Simulation summary

Crystal; Symmetry; Theory; Largest spin moment on one atom [μB]
CsFeSiO4; Pna21; r²SCAN; 4.060